Computed values

crystal & space group & theory & remark & formation energy [eV atom⁻¹] \\
\hline
BaSr2Al4O9 & R-3m & vdW-DF-cx & doubtful: it includes the strain energy of another functional's geometry & -3.12 \\
MgPd5Se & P4/mmm & PET-OMat-S (machine-learned potential) & - & -0.41 \\
Pb3Si4Ge7 & R3m & HSE06 & doubtful: it includes the strain energy of another functional's geometry & 0.23 \\
monoclinic ZrSe$_2$I$_2$ & C2/m, monoclinic & r2SCAN+D3(BJ) & - & -1.19 \\